First-principles data

ωB97X-D3(BJ) predicts that the reaction of Ga(C2H5)2(NH2) with NH3 to form Ga(C2H5)(NH2)2 and C2H6 in the gas phase has a Ga–C bond distance (reacting bond, first reactant) of 1.97 angstrom, a BO_Mayer(Ga–C) of the reacting bond in reactant 1 of 1.02, a first reactant's Hirshfeld charge on gallium of 0.50 e, a bond distance d(H–N) (reactant 2, reacting bond) of 1.01 angstrom and a second-reactant Mayer bond order for the H–N bond that undergoes reaction of 1.00.